Formula & Symmetry & System & experimental value & Functional & Remark & Result \\
\hline
MoVS₃Te & P3m1 & - & - & HSE03 & - & maximum local spin moment 1.066 μB \\
(112̄0) Al₂AsP surface & P3m1 & t_film = 7.9 Å & - & MACE-MPA-0 (machine-learned potential) & - & surface energy per unit area 0.64 J/m2 \\
(112̄0) Li₂Ag₂Cl₃Br surface & R3m & t_film = 7.6 Å & - & GGA-PBEsol & - & conduction band minimum below the vacuum level 3.55 eV \\
In₅Al₃P₂Sb₆ & Pm & - & - & GGA-PBEsol & - & unit-cell edge length a 8.813 Å; unit-cell edge length b 4.388 Å; cell length c 12.36 Å \\
ZrTiO4 & P21/m & neutral O vacancy (site 3 of 4), 24-atom cell & - & GGA-PBEsol & - & mean outward relaxation of the nearest neighbours around the defect 0.024 Å; displacement d_max of the most displaced host atom 0.215 Å \\
LiZrSiP & P4/nmm & - & - & rev-vdW-DF2 & - & density of states within about 0.4 eV of the Fermi energy 0.173 states/eV per atom \\
titanium(IV) oxide(B) & C2/m & (100) slab, t_film = 5.9 Å & TiO2 (rutile, P42/mnm): mean surface energy = 2.2 J/m² (anhydrous surface) & GGA-PBE & - & surface energy per unit area 0.38 J/m2 \\
CuGaBr₄ & C2/m & - & - & vdW-DF-cx & - & cell volume per atom 24.8 A^3/atom \\
Pu2C3-type dilanthanum tricarbide & - & neutral C vacancy (VC), La-rich environment, 40 atoms per supercell & - & r²SCAN & - & defect formation energy 0.39 eV \\
HfNi2Si2 & I4/mmm & neutral Hf-on-Ni antisite, 25-atom cell, from the pure elements & - & PET-OMat-S (machine-learned potential) & - & defect formation energy 2.38 eV \\
Cd2SeTe & P3m1 & (11-20) surface, 6.8 Å film & - & revPBE & - & surface energy per unit area 0.16 J/m2 \\
(100) GeSiO₄ surface & Cmmm & t_film = 12.3 Å & - & GGA-PBE & - & surface energy per unit area 0.95 J/m2 \\
BeNi₃Al₂ & Cmmm & neutral Al on the Ni site (AlNi) (12-fold site), 24-atom simulation cell, with respect to the elemental phases & - & GGA-PBE & - & defect formation energy 1.25 eV \\
InCu₇O₄ & C2/m & neutral Cu vacancy (VCu) (site 2 of 4), 24-atom simulation cell, with respect to the elemental phases & - & PET-MAD-S 1.6+D3(BJ) (machine-learned potential) & - & defect formation energy 0.35 eV \\
GaAlAs₂ & P3m1 & neutral Al vacancy (VAl) (site 1 of 2), 32-atom supercell at +2.4% (0001) epitaxial strain & - & GGA-PBE & - & mean outward relaxation of the nearest neighbours around the defect 0.000 Å; displacement d_max of the most displaced host atom 0.128 Å \\
HfSn₂S₅Se & P3m1 & neutral Hf self-interstitial (Hfᵢ), 36-atom simulation cell, with respect to the elemental phases & - & r2SCAN+D3(BJ) & doubtful & defect formation energy -1.81 eV \\
MgCdSSe & R3m & (11-20) surface, 8.3 Å film & - & PBE+D4 & - & conduction band minimum below the vacuum level 3.90 eV \\
(112̄0) Al₅PAs₄ surface & R3m & t_film = 6.0 Å & - & GGA-PBE & - & nearest-neighbor distance averaged over all atoms 2.432 Å; distance between the top and bottom atomic planes of the slab 4.524 Å; minimum interatomic distance 2.334 Å \\
GeSi5N8 & I-4 & Bi substituting for Si (site 2 of 2), 1 in 20 & - & GGA-PBE & - & calculated max. energy gap near EF 1.855 eV; calculated electronic gap between occupied and empty levels 0.280 eV \\
Li₂AgIn & F4̄3m & - & - & GGA-PBEsol & - & density of states within about 0.2 eV of the Fermi energy 0.319 states/eV per atom; average electron speed at the Fermi level 10.39 10⁵ m/s \\
CoFe & - & film, in (010) orientation,, roughly 8 Å in thickness, a {110} face of the cubic parent, outermost iron substituted with manganese & - & optB86b-vdW & - & magnetic moment per atom 2.26 Bohr magnetons per atom \\
Nb₆O₃SiC₂ & C2 & - & - & r²SCAN & - & mixing enthalpy with respect to Imm2 Nb₂OC and Imm2 Nb₂OSi 136.5 meV atom⁻¹ \\
(001) high-temperature barium metagermanate surface & - & t_film = 19.3 Å & - & rigid-ion Morse (force field) & - & surface energy per unit area 0.49 J/m2 \\
Sn₂Si₄CGe₅ & P1 & neutral Ge vacancy (VGe) (site 2 of 5), 24-atom simulation cell, with respect to the elemental phases & - & PET-OMAD-S (machine-learned potential) & - & defect formation energy 1.34 eV \\